Computed values

## rutile GeO2 (space group P42/mnm), Sb on Ge's site next to a vacancy of O
HSE06 results
metastable ε(+3/+2) − Ev: 1.25 eV
metastable Ec − ε(+3/+2): 2.49 eV
metastable ε(+2/+1) − Ev: 1.18 eV
metastable Ec − ε(+2/+1): 2.56 eV

## tetragonal Ag2MgSiS4 (space group #82), Si vacancy
r²SCAN with HSE06 band edges results
remark: further charges may be stable
ε(-3/-4) − Ev: 2.54 eV
Ec − ε(-3/-4): 0.39 eV

## orthorhombic ordered HgTe0.25S0.75 (space group #31)
r²SCAN+rVV10 results
total DOS at the Fermi energy calculated with SOC: 0.001 per eV per atom

## orthorhombic Mg2ZnO3 (space group #36), Ce substitutional on Zn
r²SCAN with HSE06 band edges results
remark: further charges may be stable
free-to-bound emission linewidth at 300 K (hole capture in charge state +1): 0.57 eV

## orthorhombic BiMoO4 (space group #63)
r2SCAN results
total DOS at the Fermi energy calculated with SOC: 0.20 per eV per atom

## monoclinic Sr3NiInO6(010) (space group #15), top layer 2 Sr, then 2 O
r²SCAN+U results
mean in-plane tensile surface stress: 1.0 N/m

## monoclinic ZrSi2O6 (space group #15), Cl substitutional on O, Wyckoff site 8f, x = 0.14, y = 0.26, z = 0.21, optimal growth conditions for forming this defect
r²SCAN with HSE06 band edges results
remark: further charges may be stable
formation energy E_f of the defect with charge +1 for a Fermi level at the top of the valence band: -2.87 eV
formation energy E_f of the defect with charge 0 for a Fermi level at the top of the valence band: 1.77 eV
formation energy E_f of the defect with charge -1 for a Fermi level at the top of the valence band: 7.89 eV

## orthorhombic Pb3O4(010) (space group #55), top layer Pb (out of PbO), then O (out of PbO) and O
r2SCAN results
surface energy per unit area: 0.4 J/m²

## tetragonal Nb9O21(PO4) (space group #82), (120) face, top layer O, then O, O, O and O
r2SCAN results
mean in-plane tensile surface stress: 0.8 N/m

## monoclinic HfO2 (space group #14), pair made of a Hf vacancy and a Ti substitutional on Hf
r2SCAN results
remark: the host may rearrange around Ti_Hf–v_Hf(-1); the host may rearrange around Ti_Hf–v_Hf(-2); Ti_Hf–v_Hf can rearrange into a lower defect
ε(-1/-2) − Ev: 1.17 eV

## rhombohedral Mg3IrO6 (space group #148), neutral O vacancy, 18f (0.02, 0.2, 0.4), under oxygen-rich growth conditions
r2SCAN results
formation energy without structural relaxation: 3.99 eV
Δμ_tot: 0.0 μB

## ZrNb2C2 (space group Immm), (001) surface, ending in half a plane of Zr over C
r2SCAN results
mean in-plane tensile surface stress: 0.8 N/m